DFT results

Lu2Au2Sn [P42/mnm]
functional: DFT (r2SCAN)
density: 13.01 g/cm³
decomposition energy (negative if stable): 38 meV/atom
E_coh per atom: 4.62 eV/atom
D(E_F): 0.26 per eV per atom

Ba6EuS7 [R-3]
functional: DFT-PBE
density: 4.44 g/cm³
decomposition energy (negative if stable): 19 meV/atom
E_coh per atom: 4.59 eV/atom
D(E_F): 0.34 per eV per atom